Simulation summary

Compound  Symmetry  Theory  Calculated band gap [eV]
C14H18N3OP  Cmc2_1  HSE06 hybrid DFT  4.29
Li3CaReN3  R-3  r2SCAN meta-GGA  1.29
Zr2Bi  Cmcm  r2SCAN meta-GGA  0.00
Ag2BiCuF8  P-1  HSE06 hybrid DFT  0.00
ordered NiTe0.5Se0.5  Amm2  HSE06 hybrid DFT  0.00
Sc3GeTe2  Fddd  HSE06 hybrid DFT  0.00
C10H10F3NO7  P-1  r2SCAN+rVV10  5.02
TaV2Pt  Ama2  r2SCAN meta-GGA  0.00
C10H17NO5S  C2  HSE06 hybrid DFT  5.21
Li2CuInF8  Cmmm  r2SCAN meta-GGA  1.65
Li2Fe(CO3)(PO4)  P-1  r2SCAN+U  2.55
BaRh2In  P6_3/mmc  r2SCAN meta-GGA  0.00
V3Br8  R-3m  HSE06 hybrid DFT  0.85
Sr2PtAs2  C2/m  r2SCAN+rVV10  0.00
BiCuIn4Se8  R3m  r2SCAN+rVV10  0.00
CaCd2IrO6  P2_1/c  r2SCAN meta-GGA  0.60
Na6Si2S7  C2/c  HSE06 hybrid DFT  4.27
ScNi4Ag  F-43m  r2SCAN meta-GGA  0.00
Ti2CuAs3  P-4m2  HSE06 hybrid DFT  0.00
TlPb2LaBr8  P2/m  HSE06 hybrid DFT  3.45
Na2VSiO4(CO3)  P21/m  HSE06 hybrid DFT  2.89
Ba6Co11Ga2O26  P-3m1  HSE06 hybrid DFT  2.34
FePt2Zn  Pmmm  HSE06 hybrid DFT  0.00
Cs2TlPuBr6  Pmmn  r2SCAN+U  1.97
Ca2Ir4GeSi3  P-4m2  HSE06 hybrid DFT  0.00
MgTeO3  Pnma  HSE06 hybrid DFT  4.74
Li4FeGeO6  C2  HSE06 hybrid DFT  1.62
FrCdCl3  Pm-3m  r2SCAN+rVV10  2.47
Ba4PtSBr2  P2/m  HSE06 hybrid DFT  0.00
ScZr3Fe8  R3m  r2SCAN meta-GGA  0.00
K6CdBr8  Fm-3m  HSE06 hybrid DFT  4.66
Ag2PbCdF8  I-4m2  r2SCAN meta-GGA  0.00